Computed values

## PbNp2O8 (C2/m)
r2SCAN results
field gradient Vzz (Pb): -16.9 ×10²¹ V/m²
field gradient's asymmetry (Pb): 0.09
field gradient Vzz (Np): -113 ×10²¹ V/m²
field gradient's asymmetry (Np): 0.96

## As<sub>2</sub>La<sub>2</sub>O<sub>2</sub>PdRh (#115)
r2SCAN results
field gradient Vzz (As): 1.61 ×10²¹ V/m²
field gradient's asymmetry (As): 0.18
quadrupole coupling size (As): 12.1 MHz
highest NQR line (As): 6.07 MHz

## Cu<sub>2</sub>InBS<sub>4</sub> (I-4, No. 82)
r2SCAN results
field gradient Vzz (In): -3.82 ×10²¹ V/m²
field gradient's asymmetry (In): 0.00
quadrupole coupling size (In): 71.3 MHz
highest NQR line (In): 11.9 MHz
field gradient Vzz (B): 0.01 ×10²¹ V/m²
field gradient's asymmetry (B): 0.00

## Nb6InSn (Amm2)
r2SCAN results
field gradient Vzz (In): -2.22 ×10²¹ V/m²
field gradient's asymmetry (In): 0.99
quadrupole coupling size (In): 41.5 MHz
highest NQR line (In): 6.34 MHz
field gradient Vzz (Sn): -0.95 ×10²¹ V/m²
field gradient's asymmetry (Sn): 0.94

## CoMnAlO4 (P4122)
r2SCAN+U results
field gradient Vzz (Co): -1.62 ×10²¹ V/m²
field gradient's asymmetry (Co): 0.56
quadrupole coupling size (Co): 16.5 MHz
highest NQR line (Co): 3.42 MHz
field gradient Vzz (Mn): 0.30 ×10²¹ V/m²
field gradient's asymmetry (Mn): 0.55

## CPY<sub>4</sub> (#15)
r2SCAN+rVV10 results
field gradient Vzz (C): -0.18 ×10²¹ V/m²
field gradient's asymmetry (C): 0.07
field gradient Vzz (P): -1.81 ×10²¹ V/m²
field gradient's asymmetry (P): 0.50

## Sc<sub>3</sub>Zr<sub>3</sub>MnTe<sub>2</sub> (scandium zirconium manganese telluride) (#189)
r2SCAN results
field gradient Vzz (Sc): -4.16 ×10²¹ V/m²
field gradient's asymmetry (Sc): 0.29
quadrupole coupling size (Sc): 22.1 MHz
highest NQR line (Sc): 4.70 MHz
field gradient Vzz (Zr): -3.10 ×10²¹ V/m²
field gradient's asymmetry (Zr): 0.60

## GeRuSiY<sub>2</sub> (#12)
r2SCAN results
field gradient Vzz (Ru): 3.61 ×10²¹ V/m²
field gradient's asymmetry (Ru): 0.82
quadrupole coupling size (Ru): 40.1 MHz
highest NQR line (Ru): 10.9 MHz
field gradient Vzz (Ge): 9.76 ×10²¹ V/m²
field gradient's asymmetry (Ge): 0.42

## MgIrO<sub>4</sub> (magnesium iridium oxide) (#30)
r2SCAN results
field gradient Vzz (Mg): -1.27 ×10²¹ V/m²
field gradient's asymmetry (Mg): 0.67
quadrupole coupling size (Mg): 6.09 MHz
highest NQR line (Mg): 1.70 MHz

## intermetallic Sc<sub>2</sub>MnZn<sub>16</sub> (#160)
r2SCAN results
field gradient Vzz (Mn): -0.87 ×10²¹ V/m²
field gradient's asymmetry (Mn): 0.00
quadrupole coupling size (Mn): 6.93 MHz
highest NQR line (Mn): 2.08 MHz

## TlCoF3 (Pm-3m)
r2SCAN+U results
field gradient Vzz (F): 8.81 ×10²¹ V/m²
field gradient's asymmetry (F): 0.16

## Na3Ni2ScO6 (C2/m)
r2SCAN+U results
field gradient Vzz (Ni): -4.51 ×10²¹ V/m²
field gradient's asymmetry (Ni): 0.09
quadrupole coupling size (Ni): 17.7 MHz
highest NQR line (Ni): 8.84 MHz
field gradient Vzz (Sc): 5.29 ×10²¹ V/m²
field gradient's asymmetry (Sc): 0.84